Calculated properties

Hf9W4B(10-10) [P63/mmc]
functional: r2SCAN meta-GGA
remark: on the second side of (10−10), with the saddle 3.37 eV below the gas
r2SCAN CO(g) dissociative chemisorption barrier: 0.00 eV